MnPbSb₂O₈ (space group Cmmm, orthorhombic), same cell size and shape as MnSnSb₂O₈
functional: DFT-PBEsol
net magnetic moment: 0.3 μB/atom

C₈H₅NiS₅ (space group P2₁, monoclinic), under an applied pressure of 6 GPa
functional: PBEsol+SOC
net magnetic moment: 0.0 μB/atom

CuIn4MnSe8 (space group R3m)
functional: SOGGA11
net magnetic moment: 0.3 μB/atom

Ti2Mo5Co (space group Pmmm)
functional: DFT-HSE06
net magnetic moment: 0.1 μB/atom

zinc-blende MnTe, biaxially strained by +1.5% in the (111) plane
functional: DFT-r2SCAN
net magnetic moment: 2.5 μB/atom

CrFeIr2 (space group Pmmm), +3% biaxial strain in the (001) plane, other dimensions held
functional: HISS
remark: doubtful: the run may have ended in a false, metastable or unconverged electronic or spin state
net magnetic moment: 1.1 μB/atom

UGeO₄ (space group I4₁/amd, tetragonal)
functional: DFT-r2SCAN
net magnetic moment: 0.3 μB/atom

Nb₃WFe₂ (space group P4/mmm, tetragonal), (110)-layered antiferromagnetic order
functional: DFT-PBEsol
net magnetic moment: 0.0 μB/atom

Co₃Au₃In₂ (space group Pm, monoclinic)
functional: DFT-r2SCAN
net magnetic moment: 0.0 μB/atom

Cs2MnF5 (space group P4/mmm)
functional: r2SCANh
remark: not the ground state
net magnetic moment: 0.5 μB/atom

MnAlSn (space group P4/nmm, tetragonal), parallel spin configuration
functional: DFT-r2SCAN
net magnetic moment: 1.0 μB/atom

MnCoBi3 (space group Cmmm)
functional: optPBE-vdW
net magnetic moment: 0.8 μB/atom

CrAs₂ (space group Pnnm, orthorhombic), +−+− spin arrangement
functional: DFT (LDA)
net magnetic moment: 0.0 μB/atom

MnAu₅ (space group Pmmn, orthorhombic), biaxially strained by +1.2% in the (100) plane
functional: DFT-PBEsol
net magnetic moment: 0.7 μB/atom

U3RuRh2Sn3 (space group P-6)
functional: BEEF-vdW
net magnetic moment: 0.7 μB/atom

U2Ir2In (space group P4/mbm)
functional: DFT-r2SCAN
net magnetic moment: 0.8 μB/atom

Co₇PtNi₂ (space group P3m1, trigonal)
functional: DFT-PBEsol
net magnetic moment: 1.3 μB/atom

Pb4MnSe2Te3 (space group I4mm), +2.4% biaxial strain in the (001) plane
functional: PBEsol+U
remark: not the ground state
net magnetic moment: 0.5 μB/atom

Zr₃Fe₂Rh (space group P4/mmm, tetragonal)
functional: TM
net magnetic moment: 0.2 μB/atom

ReCl₆ (space group P3̄1m, trigonal)
functional: BEEF-vdW
net magnetic moment: 0.1 μB/atom

Sc₄WMn₅ (space group P4/mmm, tetragonal)
functional: DFT-r2SCAN
remark: doubtful
net magnetic moment: 1.4 μB/atom

Co₄PdCu (space group P6̄, hexagonal), uniaxial [112̄0] strain of -0.8%
functional: DFT-HSE06
remark: doubtful: the cells may be in different spin or electronic states, so their differences needn't come from the stated change
net magnetic moment: 1.4 μB/atom

Co₂VSi₂ (space group I4/mmm, tetragonal), same cell size and shape as Co₂ZrSi₂
functional: DFT (LDA)
net magnetic moment: 0.0 μB/atom

NbMoPt₆ (space group P4/mmm, tetragonal)
functional: MVS
net magnetic moment: 0.4 μB/atom

MnSn₂ (space group I4/mcm, tetragonal), biaxially strained by +1.2% in the (110) plane
functional: optB88-vdW
net magnetic moment: 0.9 μB/atom

DyRbSe2 (space group R-3m)
functional: AM05+U
remark: doubtful: the run may have ended in a false, metastable or unconverged electronic or spin state
net magnetic moment: 1.2 μB/atom

Ba₃HfTiMnO₉ (space group P3m1, trigonal)
functional: DD-r2SCANH
net magnetic moment: 0.2 μB/atom

Fe₂Ni₉As (space group P4/mmm, tetragonal), under an applied pressure of 2.5 GPa
functional: DFT-r2SCAN
net magnetic moment: 1.0 μB/atom

Ag₂MnSeO₆ (space group R3, rhombohedral), same cell size and shape as Ag₂MnTeO₆
functional: DFT-PBEsol
net magnetic moment: 0.3 μB/atom

PuGa₂ (space group P6/mmm, hexagonal), (112̄0) in-plane biaxial strain of +2.25%, no out-of-plane cell relaxation
functional: WC
net magnetic moment: 1.9 μB/atom

Mo₃Fe (space group Pm3̄n, cubic)
functional: DFT-HSE06
net magnetic moment: 0.7 μB/atom

CrPt2Cd (space group P4/mmm), on the lattice of CrPt2Ag
functional: DFT-PBEsol
net magnetic moment: 0.0 μB/atom